1. hexagonal VCrAlC (P6<sub>3</sub>mc, hexagonal): DFT (r2SCAN) field gradient Vzz (V) 1.01 ×10²¹ V/m², field gradient's asymmetry (V) 0.91, quadrupole coupling size (V) 1.27 MHz, highest NQR line (V) 0.247 MHz, field gradient Vzz (Cr) -0.85 ×10²¹ V/m², field gradient's asymmetry (Cr) 0.71
2. orthorhombic LaCu<sub>5</sub>Ga<sub>2</sub> (Immm, orthorhombic): DFT (r2SCAN) mean Bader charge (La) 1.54 e, mean Bader charge (Cu) -0.26 e, mean Bader charge (Ga) -0.12 e